DFT results

CCl3F3Si (space group C2/m) by rVV10 -> hole effective mass (harmonic mean over directions) 2.442 mₑ
Ge3SnSeTe3 (space group R3m) by r²SCAN-L -> hole effective mass (harmonic mean over directions) 0.218 mₑ
PbZn5Se6 (space group P3m1) by DFT (LDA) -> hole effective mass (harmonic mean over directions) 0.407 mₑ
InGa7Se5S3 (space group P3m1), biaxially strained by -1.5% in the (0001) plane by rev-vdW-DF2 -> hole effective mass (harmonic mean over directions) 0.309 mₑ, strain energy 4.125 meV/atom, mean in-plane normal stress in the tension-positive convention -1.754 GPa
Cs2PbHgCl6 (space group Fm-3m) by DFT-r2SCAN -> hole effective mass (harmonic mean over directions) 0.486 mₑ
CCl3F3Ge (space group C2/m) by HSEsol (remark: doubtful) -> hole effective mass (harmonic mean over directions) 4.644 mₑ
Sn8TeS7 (space group Cm) by r²SCAN+rVV10 -> hole effective mass (harmonic mean over directions) 0.549 mₑ
C6H8O4 (space group P1), at 3 gigapascals by r²SCAN+D3(BJ) (remark: doubtful: the cell's symmetry or starting geometry may have kept it from a lower structure) -> hole effective mass (harmonic mean over directions) 4.104 mₑ
Sc4SSeTe4 (space group Cm) by rVV10 -> hole effective mass (harmonic mean over directions) 0.280 mₑ
Pb3O4 (space group Pbam), biaxially strained by +1% in the (001) plane by DFT-r2SCAN -> hole effective mass (harmonic mean over directions) 0.589 mₑ, strain energy 0.843 meV/atom, mean in-plane normal stress in the tension-positive convention 0.767 GPa
skippenite (Bi2Se2Te) (space group R-3m) by r²SCAN+D3(BJ) -> hole effective mass (harmonic mean over directions) 0.304 mₑ, median optical excitation energy 2.483 eV
C10H18Br2N4S2Sn (space group P-1), under uniaxial strain of +2.4% in the [010] direction, other dimensions fixed by rVV10 (remark: doubtful: the cells may differ in a second way, such as a distortion that only some of them made, so their differences needn't come from the stated change) -> hole effective mass (harmonic mean over directions) 4.321 mₑ, strain energy 0.158 meV/atom